{"formula": "TiTaCu2", "sg": "P2/m", "xc": "GGA-PBEsol", "average DOS within approximately ±0.2 eV of the Fermi level [states/eV per atom]": 0.770, "Fermi-surface average of vF [10⁵ m/s]": 3.962, "G_VRH [GPa]": 42.40, "polycrystalline Young's modulus (Hill) [GPa]": 116.3, "Poisson's ratio (Hill)": 0.371, "longitudinal sound velocity vl (polycrystalline) [km s⁻¹]": 4.494}
{"formula": "Au2In2BiSb", "sg": "P-4m2", "case": "+3% biaxial strain in the (001) plane", "xc": "GGA-PBEsol", "remark": "doubtful", "E(ε) − E(0) [meV/atom]": 13.93}
{"formula": "Ag2Ga2STe3", "sg": "C2", "case": "at 3 GPa", "xc": "HSE06", "calculated direct band gap [eV]": 1.567}
{"formula": "ordered AgIn0.5Ga0.5Te2", "sg": "I-4", "case": "at 8 GPa", "xc": "HSE06", "cell length a [Å]": 6.183, "length of lattice vector c [Å]": 11.89, "ρ [g/cm3]": 6.653, "avg. NN distance rNN [Å]": 2.594, "minimum distance from Ga to its nearest neighbors [Å]": 2.542, "largest Ga–ligand distance in the first coordination shell [Å]": 2.542}
{"formula": "ordered ZnSe0.8Te0.2", "sg": "R3m", "xc": "r2SCAN-L", "formation energy per atom [eV per atom]": -0.72}
{"formula": "Ag2TeI4", "sg": "I4/m", "case": "+1.6% biaxial strain in the (100) plane, other dimensions held", "xc": "HSE06", "avg. NN distance rNN [Å]": 2.900, "minimum distance from Ag to its nearest neighbors [Å]": 2.888, "largest Ag–ligand distance in the first coordination shell [Å]": 2.889}
{"formula": "Cr3IrN", "sg": "Pm-3m", "xc": "rev-vdW-DF2", "average DOS within approximately ±0.4 eV of the Fermi level [states/eV per atom]": 1.206}
{"formula": "HgMn4S2Te3", "sg": "R3m", "xc": "optB86b-vdW", "remark": "not the ground state", "calculated band gap [eV]": 0.00}
{"formula": "CdHg2Mn2O5", "sg": "R3m", "case": "on the lattice of CdHg2Zn2O5", "xc": "r2SCAN+rVV10", "average DOS within approximately ±0.2 eV of the Fermi level [states/eV per atom]": 0.183, "electron spin polarization in an energy window around EF [%]": 57.07, "largest local magnetic moment (spin contribution) [μB]": 3.957}
{"formula": "MgZn2Te3", "sg": "Imm2", "xc": "r2SCAN+D3(BJ)-ATM", "formation energy per atom [eV per atom]": -0.70}
{"formula": "Nb4B2SnTe", "sg": "P-6m2", "case": "-1.2% uniaxial strain along [11-20]", "xc": "r²SCAN", "remark": "without LO-TO splitting", "highest optical phonon frequency at Γ [cm-1]": 628}
{"formula": "Mg2BeHgZn2Te6", "sg": "C2", "xc": "HSE06", "calculated band gap [eV]": 2.10}